Simulation summary

The band of the symmetric C-H stretch of CH3 bonded to N (2 modes per cell) at the reacting site after the step SiMe3(NMe2) → SiMe3* + NMe2* on clean α-quartz SiO2(0001), its surface capped by siloxane (Si-O-Si) bridges (1.4 nm² cell) was studied in rev-vdW-DF2 (remark: not checked against measurements; the product may have lower forms), where its infrared intensity (per cell, field normal to the surface) equals 39 km/mol.